Computed values

LDA run on Sn4Te3S2Se3 (Cm) (remark: doubtful: the cell and its end members may not have kept one structure) finished: energy of mixing from Sn4S5Se3 and Sn4Te5Se3 in the P3m1 structure = 23.62 meV/atom